Formula  Space group  Functional  Root-mean-square Fermi velocity [10⁵ m/s]
Ti2NbSi  I-4  r²SCAN  1.32